{"compound": "amorphous InGaZnO4 (cooled at 270 K/ps)", "system": "metal with a share of the trapped electrons at an O vacancy holding one H (charge -1; with two electrons trapped on metals)", "method": "HSE06 ΔSCF on r²SCAN geometries", "remark": "not checked against measurements; a learned potential made the glass; most sites may ionize in a larger cell; most sites include a lasting rearrangement of the glass; most sites are probably less stable than at charge +1", "1-standard-deviation spread of the Zn 2p XPS chemical shift over the 9 sites at which that atom is zinc [eV]": 0.33}